First-principles data

Task: estimate the LAK ΔSCF on r2SCAN geometries result for an O atom (of a hydroxyl; neighbours Ga at 1.97 Å (which has 5 O), In at 2.13 Å (4 O), In at 2.60 Å (6 O); H at 0.988 Å; 0.99 Å from the defect) at interstitial H (charge +1; as a hydroxyl; nearest metals Ga at 2.5 Å, In at 2.6 Å, In at 2.9 Å, In at 3.0 Å and In at 3.1 Å) in amorphous indium-gallium oxide (3:1 In:Ga) (remark: a learned potential made the glass; without the cell's charged background, about 0.2 eV higher per unit of positive charge).
Answer: O 1s core-level binding energy shift relative to the O average in the defect-free film 2.12 eV

Task: estimate the LAK ΔSCF on r2SCAN geometries result for an O atom (bonded to 1 Ti at 1.85 Å and 2 Al at 1.98 to 2.00 Å; bonded to the added Ti; 3.9 Å into the amorphous Al2O3 from the electrode's outer plane) at Ti on Al's site (2.2 Å into the amorphous Al2O3 from the electrode's outer plane) in a stack of TiN(001)–amorphous Al2O3–TiN(001) junction with O added at an areal density of 5.2 nm⁻² (remark: atoms' shifts narrowly missed their lab check; one small model of the interface; the stack has a lower, rebuilt form; the shift's zero is unsure by a few tenths of an eV).
Answer: ΔE_B(O 1s) relative to the mean E_B 3 to 5.5 Å from the metal in amorphous Al2O3 without the defect -0.54 eV

Task: estimate the r2SCAN ΔSCF result for titanium-site yttrium complexed with titanium-site aluminum (Y_Ti–Al_Ti) in anatase (titanium dioxide) (charge -2, atom: O with 1 Ti at 1.82 Å, 1 Al at 1.85 Å and 1 Y at 2.10 Å, 1.9 Å from the defect) (remark: such values missed their lab check).
Answer: O 1s core-level shift (CLS) referenced to the ideal bulk crystal -0.31 eV, O 1s initial-state CLS vs. defect-free bulk -0.79 eV and screening contribution to the O 1s binding-energy shift with respect to the pristine crystal 0.48 eV

Q: What does HSE06 ΔSCF give for an O atom (bonded to 1 Si at 1.62 Å and 1 Hf at 1.96 Å with an angle of 141°; 3.8 Å from the defect's centre; 0.7 Å into the amorphous SiO2 from the interface) at interstitial O (charge -2; 1.1 Å into the amorphous HfO2 from the interface) in a stack of amorphous HfO2 on amorphous SiO2 (remark: atoms' shifts narrowly missed their lab check; one small model of the interface; includes this model's interface dipole)?
A: The ΔE_B(O 1s) referenced to the average line position inside the a-HfO2 layer without the defect is 0.13 eV.

Q: What does PBEsol ΔSCF on r2SCAN+rVV10 geometries give for an O atom (bonded to H, and to Si of the surface) of intact adsorbed OH on H–Si(100)(2×1) with one Si–H bond per dimer atom (θ = 0.85 nm⁻²) (remark: not checked against measurements; a bond of the surface opens)?
A: The O 1s BE shift from O with 2 bonded H neighbors in H2O vapor is -3.12 eV.

Task: estimate the r2SCAN ΔSCF result for aluminum-site lanthanum complexed with oxygen-site carbon (La_Al–C_O) in corundum (alumina) (charge 0, atom: O with 1 C at 1.71 Å and 4 Al at 1.83 to 2.20 Å, 1.7 Å from the defect) (remark: such values missed their lab check).
Answer: O 1s core-level shift (CLS) referenced to the ideal bulk crystal 0.33 eV, O 1s initial-state CLS vs. defect-free bulk 1.16 eV and screening contribution to the O 1s binding-energy shift with respect to the pristine crystal -0.83 eV

Task: estimate the PBEsol ΔSCF on HSE06 geometries result for an O atom (bonded to 2 Zn at 1.95 to 1.97 Å and 1 Hf at 2.06 Å; 3.1 Å from the defect's centre; 0.5 Å into the amorphous InGaZn4O7 from the interface) at an O vacancy (charge 0; 2.7 Å into the amorphous InGaZn4O7 from the interface) in a stack of amorphous InGaZn4O7 capped with amorphous HfO2 (remark: atoms' shifts narrowly missed their lab check; one small model of the interface).
Answer: ΔE_B(O 1s) referenced to the average line position inside the a-InGaZn4O7 layer without the defect -0.24 eV, O 1s binding energy shift due to initial-state effects, relative to the line averaged over the interior of the amorphous InGaZn4O7 before the defect is introduced -0.35 eV and ΔBE(O 1s), final-state component, w.r.t. avg. BE inside defect-free a-InGaZn4O7 0.11 eV

Task: estimate the HSE06 ΔSCF on r2SCAN+rVV10 geometries result for an O atom (in C12H21O5Ti; bonded to O and C; one of 2 alike) of the adsorbed product of the step O-Ti(C5Me5)(OMe)2* + O3 → O-Ti(OMe)2(C5Me5O3)* (earlier: Ti(C5Me5)(OMe)3 binds at O-H and loses OMe as MeOH) on (101) surface of α-cristobalite SiO2 with a single-silanol density of 4.9 nm⁻² (θ = 0.61 nm⁻²) (remark: not checked against measurements; the product may have lower forms; less sure, as electrons probably drifted into a level that the hole pulls down).
Answer: ΔBE(O 1s) vs. O bonded to O in O3(g) -2.78 eV

Task: estimate the HSE06 ΔSCF result for an O atom (bonded to 1 H at 1.00 Å, 1 Al at 1.84 Å and 1 Ga at 1.93 Å; bonded to the added H; 0.8 Å into the amorphous Al2O3 from the interface at the Ga face (0001) of GaN) at an O vacancy with added 2 H (charge +4; 1.7 Å into the amorphous Al2O3 from the interface at the Ga face (0001) of GaN) in a stack of GaN(0001) with an overlayer of Al2O3 (remark: atoms' shifts narrowly missed their lab check; one small model of the interface; the glass has partly ordered; includes a wider rearrangement of the stack; the passivant doesn't stay bonded at the defect).
Answer: ΔE_B(O 1s) referenced to the average line position inside the a-Al2O3 layer without the defect 2.28 eV

Q: What does r2SCAN ΔSCF give for an O atom (neighbours Zn at 1.95 Å (which has 3 O), Zn at 1.97 Å (4 O), Zn at 2.05 Å (4 O), Zn at 2.10 Å (4 O); 2.95 Å from the defect) at an O vacancy holding one H (charge +1; as H on metal; the missing O was bonded to 2 Ga and 1 Zn; nearest metals Ga at 1.9 Å, Ga at 2.0 Å, Zn at 2.6 Å, Zn at 3.0 Å and Zn at 3.4 Å) in amorphous gallium-zinc oxide (1:5 Ga:Zn) (remark: not checked against measurements; a learned potential made the glass; without the cell's charged background, about 0.2 eV higher per unit of positive charge)?
A: The O 1s core-level binding energy shift relative to the O average in the defect-free film is 0.26 eV.

Q: What does r2SCAN ΔSCF on r2SCAN+rVV10 geometries give for an O atom (bonded to C, and to Si of the surface) of intact adsorbed Co2(CO)8 on Si-terminated bare CoSi2(111) surface (outermost trilayer Si-Co-Si) (θ = 0.91 nm⁻²) (remark: not checked against measurements; at best metastable, as a reacted form is lower)?
A: The ΔE_B(O 1s) + Φ(adsorbate-free surface), relative to the average over 6 O bonded to C in gaseous Co2(CO)8 is -3.09 eV, the initial-state part of the O 1s shift (relative to O bonded to C in gaseous Co2(CO)8, a mean over 6 such atoms, after adding the adsorbate-free surface's work function) is -0.43 eV and the final-state (screening) part of the O 1s shift (relative to O bonded to C in gaseous Co2(CO)8, a mean over 6 such atoms, after adding the adsorbate-free surface's work function) is -2.66 eV.

Task: estimate the PBEsol ΔSCF on r2SCAN geometries result for interstitial oxygen complexed with hafnium-site tantalum (O_i–Ta_Hf) in HZO (Pc, no. 7) (polar orthorhombic phase, Hf and Zr in alternate (001) planes, charge +1, on the O site with 2 Zr at 2.04 to 2.16 Å and 1 Hf at 2.13 Å, atom: O with 1 O at 1.45 Å, 2 Zr at 2.10 to 2.14 Å and 1 Hf at 2.70 Å, part of the defect) (remark: such values missed their lab check).
Answer: O 1s core-level shift with respect to the site-averaged pristine bulk value 2.31 eV